First-principles data

## Ir3Ni2Pt [P3m1]
HSE06 results
remark: doubtful: it includes the strain energy of another functional's geometry
formation energy: 0.0 eV per atom

## TiPdCuIn [F-43m]
vdW-DF-cx results
formation energy: -0.4 eV per atom

## BeSe2Zn [Cc]
HSE06 results
formation energy: -0.9 eV per atom

## Ti4N5 [C2/m]
MACE-MPA-0 (machine-learned potential) results
formation energy: -1.6 eV per atom

## LiGe2P3 [Cc]
PET-MAD-S 1.6 (machine-learned potential) results
formation energy: -0.2 eV per atom

## CoNi2Pb [P4/mmm]
PBEsol results
formation energy: 0.2 eV per atom

## GaSe3 [Cmcm]
rev-vdW-DF2 results
formation energy: -0.1 eV per atom

## Al2O6SnZn [R3], R3 atomic arrangement with 23% mixed pairs
r2SCAN results
formation energy: -2.5 eV per atom

## Al7CaIr2 [I4/mmm]
MS-PBEl results
remark: doubtful: it includes the strain energy of another functional's geometry
formation energy: -0.5 eV per atom

## AsBa4Br2Sb [I-4m2]
LAK results
remark: doubtful: it includes the strain energy of another functional's geometry
formation energy: -1.8 eV per atom

## Mn2SeTe [P3m1]
LDA results
remark: not the ground state
formation energy: 0.0 eV per atom

## CdPbAs2 [I-42d]
AM05 results
formation energy: 0.1 eV per atom

## Ge2In2O5 [P-3m1]
r2SCAN+rVV10 results
formation energy: -1.2 eV per atom

## Sc2InGa2N5 [I4mm]
WC results
remark: doubtful: it includes the strain energy of another functional's geometry
formation energy: -0.8 eV per atom

## NdSH [P4/nmm]
PBEsol results
formation energy: -1.5 eV per atom

## NiV [Pm-3m]
r2SCAN+rVV10 results
formation energy: 0.0 eV per atom

## Cu2Se2TeZr [Imm2]
r2SCAN+rVV10 results
formation energy: -0.6 eV per atom

## CaHf9Mg2P3 [P-3m1]
HSE06 results
remark: doubtful: it includes the strain energy of another functional's geometry
formation energy: -0.2 eV per atom

## As2Hf3Sc [P-4m2]
rSCAN results
remark: doubtful: it includes the strain energy of another functional's geometry
formation energy: -0.8 eV per atom

## C2NbTa [C2/m]
PBEsol results
formation energy: -0.4 eV per atom

## Hf2NbS10Zr2 [P3m1]
HSE06+D3(BJ) results
remark: doubtful: it includes the strain energy of another functional's geometry
formation energy: -1.7 eV per atom

## Ta7Ag6 [R-3m]
MACE-MPA-0 (machine-learned potential) results
formation energy: 0.4 eV per atom

## TaTiNbW4Cr [R-3m], R-3m order with 0% unlike pairs
AM05 results
remark: doubtful: it includes the strain energy of another functional's geometry
formation energy: 0.0 eV per atom

## LiNbO6Sc2 [R3]
MACE-MPA-0 (machine-learned potential) results
formation energy: -3.1 eV per atom